DFT results

With r2SCAN meta-GGA, we obtain for a neutral tungsten vacancy (V<sub>W</sub>) in cubic Na<sub>2</sub>WO<sub>4</sub> a vacancy-induced change in total magnetic moment of 2 μ_B. Calculations on a (2 1 1)-oriented Mn<sub>4</sub>Ir<sub>7</sub>Ge<sub>6</sub> surface (Im-3m, #229) with r2SCAN meta-GGA yield a work function Φ of 4.58 eV.